DFT-r2SCAN gives LaCoC2 (P4_1) an energy of formation of -0.39 eV per atom.
DFT-PBEsol gives Sr3AsClBr2 (P4/mmm) an energy of formation of -1.97 eV per atom.
rev-vdW-DF2 gives HfSe3 (Cmcm) an energy of formation of -1.03 eV per atom.
vdW-DF2 gives MnRh2Al4 (P4/mmm) (remark: doubtful: it includes the strain energy of another functional's geometry) an energy of formation of -0.70 eV per atom.
DFT-HSE06 predicts that LaW2Si2C (P4/mmm) (remark: doubtful: it includes the strain energy of another functional's geometry) has an energy of formation of -0.43 eV per atom.
RPA@PBEsol predicts that HfNb2Cu (P4/mmm) (remark: doubtful: it includes the strain energy of another functional's geometry) has an energy of formation of 0.11 eV per atom.
DFT (LDA) predicts that Co3PtCu3 (Imm2) (remark: doubtful: it includes the strain energy of another functional's geometry) has an energy of formation of 0.12 eV per atom.
DFT-PBEsol predicts that PuGa3 (Pm-3m) has an energy of formation of -0.53 eV per atom.
DFT-r2SCAN predicts that HfZr3Pb2As2 (P-3m1) (P-3m1 order with 0% unlike pairs) has an energy of formation of -0.76 eV per atom.
DFT-r2SCAN predicts that CaLaPt2Ni6B2 (P6/mmm) has an energy of formation of -0.55 eV per atom.
vdW-DF2 gives PdSe6Br2 (P-1) an energy of formation of -0.21 eV per atom.
DFT-r2SCAN gives Ni2CuTi5 (Imm2) an energy of formation of -0.10 eV per atom.
rSCAN predicts that SnGe4Pb7 (P3m1) (remark: doubtful: it includes the strain energy of another functional's geometry) has an energy of formation of 0.26 eV per atom.
TPSS predicts that CuNi2AuIn2 (Cmmm) (remark: doubtful: it includes the strain energy of another functional's geometry) has an energy of formation of 0.03 eV per atom.
DFT (LDA) predicts that NaCuIn2Se2Te2 (C2) has an energy of formation of -0.42 eV per atom.
DFT-r2SCAN gives TaNb2MoAs4 (Pmm2) an energy of formation of -0.62 eV per atom.
BEEF-vdW predicts that FeCo5Zn2 (I4/mmm) has an energy of formation of 0.00 eV per atom.
DFT-PBEsol gives Mg4Zn3CdTe8 (C2) an energy of formation of -0.59 eV per atom.
DFT-HSE06 gives Hf2Cu2GeSiSb2 (P-4m2) an energy of formation of -0.40 eV per atom.
rMS-RPBEl gives In2PdHg2Cl8 (C2/m) (remark: doubtful: it includes the strain energy of another functional's geometry) an energy of formation of -0.51 eV per atom.
RPA@r2SCAN predicts that Ta2Os (P-3m1) has an energy of formation of -0.18 eV per atom.
SCAN predicts that NbMoN2 (P-3m1) (remark: doubtful: it includes the strain energy of another functional's geometry) has an energy of formation of -0.82 eV per atom.
DFT-PBEsol predicts that Sn5Zn2Se3Te4 (Imm2) has an energy of formation of -0.28 eV per atom.
GAM predicts that Sr3Zr2Se7 (I4/mmm) has an energy of formation of -1.12 eV per atom.